Compound, Space group, System, Theory, Remark, Result
"Si(111), with one H on each top Si atom", -, "those unreacted Si-H bonds that were held in place (5 per cell) around the step Si-H* + MoO2Cl2 → Si-MoO2Cl* + HCl, 1.2 nm² cell", finite-field PBEsol, not checked against measurements; the product may have lower forms; each bond is taken as a local mode, "ΣI_IR of their stretches (after the step, E ∥ surface normal) 25 km/mol"
amorphous InGaO_x (In/Ga = 1/2), -, "Ga atom (bonded to 4 O at 1.85 to 1.90 Å), pristine structure from quench run 5", r2SCAN meta-GGA, such values missed their lab check; a learned potential made the glass, C_Q(⁷¹Ga) 16.2 MHz; electric-field-gradient (EFG) asymmetry η 0.87
clean Al(111) surface, -, "band of the skeletal bend at N bonded to Al, two C and Hf (mixed with the rock of CH3 bonded to N; the higher in wavenumber of 2 such; one mode per cell) at the reacting site after the step Hf(NMe2)4 → Hf(NMe2)3* + NMe2*, simulation cell of 1.1 nm²", r2SCAN+rVV10, such values missed their lab check in r2SCAN+rVV10; the product may have lower forms, harmonic wavenumber 482 cm^-1; harmonic frequency of the deuterated isotopologue (D replacing H) 421 cm^-1
H2O on Ru(10-15) + 1.2 chd/nm² precoverage, -, "1.69 nm² cell, chd: 1,3-cyclohexadiene", rev-vdW-DF2, -, "shortest interfacial O–Ru bond, adsorbate O to surface Ru 2.29 Å; internal O-H bond length of the adsorbate 0.99 Å"
α-cristobalite SiO2(101) with a single-silanol density of 4.9 nm⁻², -, "gain peak (mostly the O-H stretch of hydrogen-bonded OH bonded to Si) in the infrared difference spectrum (after less before, reacting groups only, field normal to the surface, 20 cm-1 line width) of the step O-SiMe3* + ZrCl4 → O-ZrCl3* + SiMe3Cl (earlier: SiMe3(NMe2) binds at O-H and loses NMe2 as HNMe2), simulation cell of 1.6 nm²", r2SCAN+rVV10, not checked against measurements; the product may have lower forms, "IR intensity gain per cell, expressed as a single line of equal peak height 120 km/mol"
non-crystalline Ir50Ta50, -, quenched from the melt, GGA-PBEsol, a learned potential made the glass, shortest d(Ir–Ir) 2.50 Å; shortest d(Ir–Ta) 2.44 Å; shortest d(Ta–Ta) 2.61 Å
"In-Ga-Zn oxide (amorphous, 1:4:1 metal atomic ratio)", -, "Ga atom (bonded to 5 O; 3.28 Å from the defect) at interstitial H (charge -1; as H on metal; nearest metals Ga at 1.7 Å, Zn at 1.9 Å, Ga at 2.5 Å, Ga at 2.6 Å and Ga at 3.2 Å)", r2SCAN meta-GGA, "not checked against measurements; a learned potential made the glass; usually not the lowest form at this charge; without the cell's charged background, about 0.2 eV higher per unit of positive charge; with the core hole its sign may differ", initial-state ΔBE(Ga 1s) vs. the Ga mean in the defect-free film -0.12 eV; initial-state Ga 1s core-level shift (CLS) from the same atom's binding energy in the pristine structure -0.02 eV
amorphous InGaO_x (In/Ga = 1/5), -, "O atom (bonded to 1 In and 2 Ga; 2.78 Å from the defect) at an O vacancy holding one H (charge -1; as H on metal; the missing O was bonded to 1 In and 2 Ga; nearest metals Ga at 1.7 Å, In at 1.8 Å, Ga at 2.2 Å, Ga at 3.2 Å and Ga at 3.3 Å)", r2SCAN meta-GGA, "such values missed their lab check; a learned potential made the glass; metals trap two of the electrons, and in HSE06 such forms are almost never as stable as charge +1", ¹⁷O quadrupolar coupling constant C_Q 6.06 MHz; electric-field-gradient (EFG) asymmetry η 0.26
hexagonal Ti2AlN, P6_3/mmc, "B interstitial, most stable position, B coordination: 3 Al + 6 Ti", r2SCAN meta-GGA, -, "B vibrational energy ħω (lowest of three modes, frozen host lattice) 22 meV; B LVM energy (middle of 3 modes, fixed host) 71 meV; highest vibrational mode energy ħω of B (host atoms fixed) 71 meV"
cluster of 4 Mn atoms on a MoSe2 monolayer, -, unreacted adsorbed state, r2SCAN+rVV10, this method missed its lab check, energy of the heaped or upright form relative to the flat-lying form -0.16 eV
NbSi2, P6222, "Ir migration by the vacancy mechanism, on Si's site, paired with a vacancy of Si", r2SCAN meta-GGA, -, Bader charge on Ir at the saddle point -1.39 e; μ(Ir) at the transition state 0 μB; defect relaxation volume in the saddle-point configuration 4.2 Å3; nearest iridium-silicon distance at the transition state 2.45 Å; nearest iridium-niobium distance at the transition state 2.66 Å
"(Zn, Ge) co-doped layered hexagonal GaN with 16.7% Zn and 16.7% Ge on the cation sites, layers held flat", -, "cell and ions relaxed to zero stress, single Ga32Zn8Ge8N48 SQS cell", r2SCAN+rVV10, -, effective CN of Ga 3.5; average bond length of Ga 1.938 Å; effective CN of Zn 3.4; average bond length of Zn 1.997 Å; effective CN of Ge 3.9; average bond length of Ge 1.902 Å